{"formula": "niobium indium tin carbide Nb4InSnC2", "sg": "P-6m2", "xc": "r²SCAN", "CIELAB lightness": 74, "CIELAB red-green coordinate a*": 2, "CIELAB b*": -3, "metric chroma C*ab": 4}
{"formula": "Hg2GaBr", "sg": "P21/m", "xc": "r²SCAN+rVV10", "CIELAB lightness": 78, "CIELAB red-green coordinate a*": -5, "CIELAB b*": 3, "metric chroma C*ab": 6}
{"formula": "Th6C3N2H", "sg": "C2/m", "xc": "r²SCAN", "CIELAB lightness": 64, "CIELAB red-green coordinate a*": -1, "CIELAB b*": 1, "metric chroma C*ab": 2}
{"formula": "Sr2Cu3 intermetallic", "sg": "Cmcm", "xc": "r²SCAN", "CIELAB lightness": 80, "CIELAB red-green coordinate a*": -2, "CIELAB b*": 7, "metric chroma C*ab": 8}
{"formula": "CaMgAu4 intermetallic", "sg": "P6/mmm", "xc": "r²SCAN", "CIELAB lightness": 88, "CIELAB red-green coordinate a*": -4, "CIELAB b*": 9, "metric chroma C*ab": 10}
{"formula": "lanthanum iron cobalt phosphide LaFeCoP2", "sg": "I-4m2", "xc": "r²SCAN", "CIELAB lightness": 76, "CIELAB red-green coordinate a*": -4, "CIELAB b*": 5, "metric chroma C*ab": 6}
{"formula": "Ta4WIr5 intermetallic", "sg": "P4/mmm", "xc": "r²SCAN", "CIELAB lightness": 77, "CIELAB red-green coordinate a*": -2, "CIELAB b*": -6, "metric chroma C*ab": 6}
{"formula": "thallium copper sulfide TlCu4S3", "sg": "P4/mmm", "xc": "r²SCAN", "CIELAB lightness": 61, "CIELAB red-green coordinate a*": -5, "CIELAB b*": 6, "metric chroma C*ab": 7}
{"formula": "Mg3ZnIn intermetallic", "sg": "C2/m", "xc": "r²SCAN", "CIELAB lightness": 95, "CIELAB red-green coordinate a*": 0.00, "CIELAB b*": 0.00, "metric chroma C*ab": 0.00}
{"formula": "LaMg3Ir intermetallic", "sg": "P21/m", "xc": "r²SCAN", "CIELAB lightness": 82, "CIELAB red-green coordinate a*": -1, "CIELAB b*": 3, "metric chroma C*ab": 3}
{"formula": "Ir2ZnSn", "sg": "I4/mmm", "xc": "r²SCAN", "CIELAB lightness": 74, "CIELAB red-green coordinate a*": 4, "CIELAB b*": 6, "metric chroma C*ab": 7}
{"formula": "ordered SrPd2Ga1.5Al0.5", "sg": "P-4m2", "xc": "r²SCAN", "CIELAB lightness": 87, "CIELAB red-green coordinate a*": -3, "CIELAB b*": 11, "metric chroma C*ab": 11}
{"formula": "lanthanum zinc zirconium nitride LaZnZr2N4", "sg": "Cmcm", "xc": "r²SCAN", "CIELAB lightness": 52, "CIELAB red-green coordinate a*": 8, "CIELAB b*": -8, "metric chroma C*ab": 11}
{"formula": "palladium copper phosphide Pd2CuP", "sg": "Pnma", "xc": "r²SCAN", "CIELAB lightness": 75, "CIELAB red-green coordinate a*": 2, "CIELAB b*": 2, "metric chroma C*ab": 3}
{"formula": "ScPd2Au8 intermetallic", "sg": "C2/m", "xc": "r²SCAN", "CIELAB lightness": 81, "CIELAB red-green coordinate a*": 0.00, "CIELAB b*": 2, "metric chroma C*ab": 2}
{"formula": "Y6Bi2As3Te", "sg": "C2/m", "xc": "r²SCAN+rVV10", "CIELAB lightness": 66, "CIELAB red-green coordinate a*": 2, "CIELAB b*": -2, "metric chroma C*ab": 3}
{"formula": "Pd12AlSn3", "sg": "P4/mmm", "xc": "r²SCAN", "CIELAB lightness": 85, "CIELAB red-green coordinate a*": -1, "CIELAB b*": 2, "metric chroma C*ab": 3}
{"formula": "niobium vanadium germanide NbVGe4", "sg": "C2/m", "xc": "r²SCAN", "CIELAB lightness": 79, "CIELAB red-green coordinate a*": -2, "CIELAB b*": -1, "metric chroma C*ab": 2}
{"formula": "BaPd2InSn intermetallic", "sg": "P4/nmm", "xc": "r²SCAN", "CIELAB lightness": 86, "CIELAB red-green coordinate a*": -3, "CIELAB b*": 24, "metric chroma C*ab": 24}
{"formula": "Mn3Fe4 intermetallic", "sg": "I4/mmm", "xc": "r²SCAN", "CIELAB lightness": 83, "CIELAB red-green coordinate a*": -1, "CIELAB b*": 4, "metric chroma C*ab": 4}
{"formula": "Sc3PdPt2 intermetallic", "sg": "P4/mmm", "xc": "r²SCAN", "CIELAB lightness": 76, "CIELAB red-green coordinate a*": -6, "CIELAB b*": 40, "metric chroma C*ab": 40}
{"formula": "ordered Ba0.5Ca0.5PtZn", "sg": "P-3m1", "xc": "r²SCAN", "CIELAB lightness": 78, "CIELAB red-green coordinate a*": -1, "CIELAB b*": 5, "metric chroma C*ab": 5}
{"formula": "HoAu intermetallic", "sg": "Cmcm", "xc": "r²SCAN", "CIELAB lightness": 83, "CIELAB red-green coordinate a*": 0.00, "CIELAB b*": 5, "metric chroma C*ab": 5}
{"formula": "La4AsPS2", "sg": "P2/m", "xc": "r²SCAN+rVV10", "CIELAB lightness": 55, "CIELAB red-green coordinate a*": -10, "CIELAB b*": -9, "metric chroma C*ab": 13}
{"formula": "LaNi3Pt2 intermetallic", "sg": "P6/mmm", "xc": "r²SCAN", "CIELAB lightness": 82, "CIELAB red-green coordinate a*": 1, "CIELAB b*": 4, "metric chroma C*ab": 4}
{"formula": "CoPd3 intermetallic", "sg": "P4/mmm", "xc": "r²SCAN", "CIELAB lightness": 86, "CIELAB red-green coordinate a*": 1, "CIELAB b*": 3, "metric chroma C*ab": 3}
{"formula": "Mg5In2", "sg": "Cmcm", "xc": "r²SCAN", "CIELAB lightness": 93, "CIELAB red-green coordinate a*": 0.00, "CIELAB b*": -1, "metric chroma C*ab": 1}
{"formula": "strontium magnesium gold germanide SrMgAu2Ge", "sg": "Imm2", "xc": "r²SCAN", "CIELAB lightness": 79, "CIELAB red-green coordinate a*": -2, "CIELAB b*": 5, "metric chroma C*ab": 6}
{"formula": "BaAuZn3", "sg": "I4mm", "xc": "r²SCAN", "CIELAB lightness": 86, "CIELAB red-green coordinate a*": -4, "CIELAB b*": 4, "metric chroma C*ab": 6}
{"formula": "Ho3Ag3Ga8", "sg": "Immm", "xc": "r²SCAN", "CIELAB lightness": 82, "CIELAB red-green coordinate a*": 1, "CIELAB b*": 1, "metric chroma C*ab": 1}
{"formula": "Y4C2Se", "sg": "R-3m", "xc": "r²SCAN+rVV10", "CIELAB lightness": 63, "CIELAB red-green coordinate a*": 2, "CIELAB b*": -3, "metric chroma C*ab": 3}
{"formula": "Tm5Si3C", "sg": "P63/mcm", "xc": "r²SCAN", "CIELAB lightness": 73, "CIELAB red-green coordinate a*": -4, "CIELAB b*": -2, "metric chroma C*ab": 4}